Calculated properties

Task: estimate the r2SCAN+rVV10 result for a surface Pt atom (bonded to 9 Pt, and to Cl of the adsorbate; level with the adsorbate-free surface's top heavy atom; one of 4 alike) beside the adsorbed product of the step SiH2Cl2 → SiH2Cl* + Cl* on Pt(111) (clean surface) (surface coverage 0.94 nm⁻²) (remark: the program warned about the relaxation's electronic state; the product may have lower forms).
Answer: minimum bond distance r_min(Pt–Pt) 2.66 Å, longest Pt–Pt bond length 2.98 Å and bond length between surface Pt and adsorbate Cl 2.47 Å